Computed values

* B₅PAs₂Sb₂ [Imm2]: DFT (r2SCAN) cell volume per atom 15.0 Å³/atom
* WTeO6 [P3]: HSEsol median ħω of optical transitions 6.561 eV
* Xe [P63/mmc], at 3 GPa: HSE06+D3 theoretical minimum vertical band gap 7.612 eV, hole effective mass m_h* harmonically averaged over directions 0.987 m_e; vs observed: Xe (solid, Fm-3m) at ambient pressure: band gap 9.27 eV
* COS [R3m]: DFT (LDA) lowest zone-center optical phonon frequency (negative if imaginary) 117.4 cm^-1
* W2MoSiC4 [P3m1], -2% biaxial strain in the (0001) plane: PET-OMat-S (machine-learned potential) cell volume per atom 11.9 Å³/atom
* Bi4As3Se [Pm]: hybrid DFT (HSE06) cell volume per atom 28.0 Å³/atom
* wurtzite-derived β-CuGaO₂: DFT (PBEsol) E_onset (α = 10 μm⁻¹) 1.867 eV, reflectance R at λ = 589 nm 19.90 %, index of refraction n for 589 nm light 2.425, optical constant k at λ = 589 nm 0.615, index of refraction n for 193 nm light 1.846, optical constant k at λ = 193 nm 0.778
* hafnium zirconium platinum sulfide (HfZrPtS₆) [Cm]: r2SCAN+rVV10 cell volume per atom 21.4 Å³/atom